With rVV10, we obtain for WNbS2Te2 [P3m1] (-3% uniaxial strain along [11-20]) an average volume per atom of 22.9 Å³/atom.